{"compound": "BN", "space_group": "P63/mmc", "system": "started as NiAs type", "method": "vdW-DF-cx", "remark": "doubtful: it includes the strain energy of another functional's geometry", "energy relative to the Fmm2 structure [meV/atom]": 1684}